First-principles data

DFT (r2SCAN) predicts that an additional Cl atom in a-Ru<sub>72</sub>B<sub>28</sub> (in one cell, at the most stable site, with nearby atoms Ru 2.24, Ru 2.27, Ru 2.30, Ru 2.39, Ru 2.68 Å away) (remark: a most stable site has a host atom moved to another place, and a lower one may have been missed; a learned potential made the glass) has a frequency of the lowest of three localized Cl vibrations with the host held fixed of 263 1/cm, a second-highest of the three vibrational frequencies of Cl in the frozen host of 323 1/cm and a chlorine vibrational wavenumber in the fixed host (highest of three modes) of 358 1/cm. rev-vdW-DF2 gives subsurface Cl_i beneath Co/Si-terminated CoSi<sub>2</sub>(110) (1.2 Cl atoms/nm², most stable site 2.15 to 4.3 Å deep) (remark: metastable, as a structure with a displaced host atom lies over 1 eV lower) a frequency ν of the softest of the three localized Cl modes with the host held fixed of 165 1/cm, a Cl vibrational frequency (second highest of three modes, frozen lattice) of 324 1/cm and a ν<sub>max</sub>(Cl) (highest of 3 modes, fixed host) of 391 1/cm.